Simulation summary

Stillinger-Weber (force field) gives ordered Hg$_{0.4}$Zn$_{0.6}$Se$_{0.2}$S$_{0.6}$Te$_{0.2}$ [Pm] a bulk modulus B of 79 GPa. optB88-vdW gives the (110) surface of IrPdCuGa [F-43m] (10.6 Å film) an electron work function of 5.21 eV. HISS predicts that GaPd$_{2}$Y (001) [Pnma] (film 8.3 angstroms in thickness) has a D(E) averaged from about 0.2 eV below to about 0.2 eV above E$_{F}$ of 0.403 states/eV per atom. PBEsol predicts that CoGe$_{2}$ (101) [I4/mcm] (film 7.5 angstroms in thickness) has a specific surface energy of 1.19 J/m². rVV10 predicts that Mn$_{3}$PtS$_{8}$ [R-3m] has a formation energy from the elements of -0.61 eV atom⁻¹. r²SCAN predicts that a (001) film of RuIr3Co (about 10 Å thick (on the ordered crystal's own axes), with Rh for the outermost Ir) (remark: doubtful) has an electron work function of 4.97 eV. PET-OMat-S (machine-learned potential) gives the (11-20) surface of La6Co2Pd [P-31m] (10.4 Å film) a specific surface energy of 0.65 J/m². PBEsol gives Au$_{2}$Hg$_{2}$Y$_{2}$Zn [Cm] a formation energy from the elements of -0.60 eV atom⁻¹. r²SCAN gives Heusler InMgNi$_{2}$ (110) (film 8.6 angstroms in thickness) an electron work function of 4.30 eV. HSE06 predicts that Mg$_{6}$S$_{5}$Se [Pm] has an electron effective mass of 0.26 m₀. LDA gives a freestanding sheet of Nb$_{2}$PtS$_{6}$ [C2/m] (2-layer-thick film) a D(E) averaged from about 0.2 eV below to about 0.2 eV above E$_{F}$ of 0.153 states/eV per atom. PET-OMAD-S (machine-learned potential) gives Hf2C [R-3m] a formation energy from the elements of -0.71 eV atom⁻¹. r2SCAN+SOC predicts that Sn replacing Sb in La$_{2}$Sb$_{2}$Y [P4/mbm] (1 out of 16) (remark: doubtful: it includes the strain energy of another functional's geometry) has a ΔE$_{sub}$ of 0.76 eV. PET-OMAD-S (machine-learned potential) predicts that Ag$_{3}$Au$_{5}$Sn [Imm2] has an average volume per atom of 17.5 Å³ per atom. HSE06 predicts that Sb replacing As (5-fold site) in ordered Hf$_{0.5}$Zr$_{0.5}$GeAs [P4mm] (1 out of 8) has a D(E) averaged from about 0.4 eV below to about 0.4 eV above E$_{F}$ of 0.267 states/eV per atom. PET-OMAD-S (machine-learned potential) gives Y6Cu6TeSe2 [P-62m] a Hill-averaged shear modulus G$_{H}$ of 26.71 GPa, a Young's modulus (Voigt–Reuss–Hill average) of 71.58 GPa, a maximum zone-centre vibrational frequency of the computational cell of 269.5 cm-1, an energy of mixing ΔE$_{mix}$ (reference states: Y$_{2}$Cu$_{2}$Te and Y$_{2}$Cu$_{2}$Se, both in space group P-6m2) of 3.502 meV/atom, a ν$_{H}$ of 0.340 and a v$_{L}$ (polycrystal) of 4.208 km s⁻¹. r²SCAN gives the (10-11) surface of TiNi6Ge6 [P6/mmm] (7.5 Å film) a D(E) averaged from about 0.2 eV below to about 0.2 eV above E$_{F}$ of 0.726 states/eV per atom and a largest local magnetic moment (spin contribution) of 0.009 Bohr magnetons. PBEsol gives AlCu$_{2}$Se$_{2}$Te (100) [Cmc2$_{1}$] (film 17.7 angstroms in thickness) a specific surface energy of 0.36 J/m². PBEsol gives Pt3Pd5 [R-3m] a D(E) averaged from about 0.4 eV below to about 0.4 eV above E$_{F}$ of 1.623 states/eV per atom. r²SCAN gives AuBiOS [Cmme] a cell parameter a of 5.640 angstrom, a cell length b of 5.665 angstrom and a c of 9.235 angstrom. PBEsol predicts that Pt replacing Co in γ′-Co$_{3}$Ti (1 out of 24) has a ΔE$_{sub}$ of -0.88 eV. PBEsol gives Eu substituting for Ba in BaSi2 [P4332] (1 in 8) a M$_{tot}$ per cell of 6.999 Bohr magnetons and a largest local magnetic moment (spin contribution) of 6.840 Bohr magnetons. rev-vdW-DF2 predicts that BiSb$_{3}$Se$_{4}$Te$_{2}$ [Cm] (remark: doubtful: the gap is so narrow that the bands may be inverted) has a directional harmonic mean hole mass ⟨1/m$_{h}$*⟩⁻¹ of 0.142 m₀. r²SCAN gives Al$_{3}$HfNiRh$_{2}$Zr$_{2}$ (010) [Amm2] (film 12.1 angstroms in thickness) a specific surface energy of 2.16 J/m².